Compound; Symmetry; Method; Remark; E_form [eV atom⁻¹]
BaSr3Ca4Sn4; Pm; DFT-PBEsol; -; -0.72
NbMnRuIr; F4̄3m, #216; SevenNet-l3i5 (machine-learned potential); -; -0.31
CaCu₂GeSe₄; I4̄2m, #121; DFT-PBEsol; -; -0.60
HfAuAg; P4/mmm, #123; SOGGA; doubtful: it includes the strain energy of another functional's geometry; -0.34
Sc2TaNbPd12; I4/mmm; SevenNet-0 (machine-learned potential); -; -0.69
BaSrMg₄Ti₄O₁₄; Cm, #8; DFT-HSE06; -; -3.04
TlPtAsO6; P312; DFT-PBEsol; -; -0.91
YScIn₂N₄; P4mm, #99; r2SCAN+SOC; doubtful: it includes the strain energy of another functional's geometry; -0.97
GaAl₃AsSb₃; P3m1, #156; DFT (LDA); doubtful: it includes the strain energy of another functional's geometry; -0.19
TaIrO₄; C2/m, #12; MS0; doubtful: it includes the strain energy of another functional's geometry; -1.80
Pb₄Sn₄Se₂Te₅S; C2/m, #12; DFT-r2SCAN; -; -0.42
Hf₆GaBi₂; P6̄2m, #189; DFT-HSE06; -; -0.37
La₃Ru₂Cu₄; C2/m, #12; optB88-vdW; -; -0.17
Pd4Au4Bi; I4/mmm; r2SCAN+SOC; -; -0.10
HfTa₂AlC₂; P6₃/mmc, #194; MACE-MPA-0 (machine-learned potential); -; -0.72
K2CrOF5; Cmcm; r2SCAN+rVV10; -; -2.83